According to DFT-r2SCAN, H_O in a-InGaZnO$_{4}$ (cooling rate 270 K/ps) (charge -1, with H bonded to Ga at 1.68 Å, Ga at 1.85 Å, and 2.33 Å from the nearest O) (remark: a learned potential made the glass; this method's wavenumbers just missed their lab check) has a highest harmonic vibrational frequency of H of 1522 cm⁻¹ and a net Bader charge of H of -0.47 e.
At the DFT-r2SCAN level, interstitial H in amorphous Sn-Zn-O with an Sn/Zn atomic ratio of 1/2 (charge -1, with H bonded to Zn at 1.75 Å, Sn at 1.97 Å, and 2.69 Å from the nearest O) (remark: a learned potential made the glass; this method's wavenumbers just missed their lab check) shows a highest harmonic vibrational frequency of H of 1232 cm⁻¹ and a net Bader charge of H of -0.44 e.
At the DFT-r2SCAN level, interstitial H in amorphous In-Al-Zn-O with an In:Al:Zn atomic ratio of 3:1:2 (charge -1, with H bonded to Zn at 1.70 Å, In at 1.86 Å, In at 2.45 Å, and 2.63 Å from the nearest O) (remark: a learned potential made the glass; this method's wavenumbers just missed their lab check) shows a highest harmonic vibrational frequency of H of 1482 cm⁻¹ and a net Bader charge of H of -0.45 e.
According to DFT-r2SCAN, one H substituting for O in amorphous In-Ga-Mg oxide (In:Ga:Mg = 1:1:1) (charge -1, with H bonded to In at 1.85 Å, Mg at 2.00 Å, and 2.44 Å from the nearest O) (remark: a learned potential made the glass; this method's wavenumbers just missed their lab check) has a highest harmonic vibrational frequency of H of 1392 cm⁻¹ and a net Bader charge of H of -0.54 e.